2H-molybdenum(IV) telluride in No. 194, substitutional Al on the Mo site, site fraction 1/8
functional: SCAN+rVV10
remark: doubtful: the moment doesn't fit the electron count, so bands are partly filled on this k-mesh
cell spin magnetic moment: 2.745 μ_B
maximum spin magnetic moment on a single atom: 0.737 μ_B

zircon-type ZrSiO$_4$, substitutional Li on the Si site, site fraction 1/6
functional: PBEsol+SOC
cell spin magnetic moment: 2.999 μ_B
maximum spin magnetic moment on a single atom: 0.471 μ_B
largest orbital moment magnitude on any atom: 0.005 μ_B

Ca2HfPbO6 in P21/c, N substituting for O (site 1 of 3), 1 in 24
functional: r²SCAN+rVV10
cell spin magnetic moment: 1 μ_B
maximum spin magnetic moment on a single atom: 0.738 μ_B

C6 K2 N6 Pt1 in No. 162, substitutional As on the C site, site fraction 1/18
functional: r²SCAN+D3(BJ)
cell spin magnetic moment: 1 μ_B
maximum spin magnetic moment on a single atom: 0.531 μ_B

Ca1 O5 V2 in No. 11, substitutional Na on the Ca site, site fraction 1/4
functional: GGA-PBEsol
remark: doubtful: it relaxed to a cell whose proportions differ from the given one's by over 8%
cell spin magnetic moment: 0.014 μ_B
maximum spin magnetic moment on a single atom: 0.671 μ_B

Bi4Si3O12 in I-43d, Zr substituting for Bi, 1 in 8
functional: r²SCAN
cell spin magnetic moment: 1 μ_B
maximum spin magnetic moment on a single atom: 0.365 μ_B

SnS$_2$ (stannic sulfide) in No. 141, substitutional Fe on the Sn site, site fraction 1/8
functional: r²SCAN
cell spin magnetic moment: 1.999 μ_B
maximum spin magnetic moment on a single atom: 2.141 μ_B

CaF2 in Fm-3m, Cu substituting for Ca, 1 in 8
functional: r²SCAN+D3(BJ)-ATM
cell spin magnetic moment: 1 μ_B
maximum spin magnetic moment on a single atom: 0.798 μ_B

Rb4 S1 Se1 in No. 123, substitutional Cl on the S site, doped with 12.5% chlorine
functional: r²SCAN
remark: doubtful: the moment doesn't fit the electron count, so bands are partly filled on this k-mesh
cell spin magnetic moment: 0.732 μ_B
maximum spin magnetic moment on a single atom: 0.015 μ_B

Ca1 Mg6 O8 V1 in No. 123, neutral O vacancy (next to 1 Ca and 5 Mg), 32-atom simulation cell
functional: r²SCAN
cell spin magnetic moment: 6 μ_B
maximum spin magnetic moment on a single atom: 2.372 μ_B

N6 Zn1 in No. 5, substitutional F on the N site (site 4 of 8), doped with 8.33% fluorine
functional: optB86b-vdW
cell spin magnetic moment: 2 μ_B
maximum spin magnetic moment on a single atom: 0.636 μ_B

Y2S3 in Pnma, As substituting for S (5-fold site), 4.17% As
functional: r²SCAN+D3(BJ)-ATM
cell spin magnetic moment: 1 μ_B
maximum spin magnetic moment on a single atom: 0.452 μ_B